r²SCAN run on Ga1 Pd3 Sr1 (space group P4/nmm) (remark: doubtful) finished: extinction coefficient at 589 nm = 3.283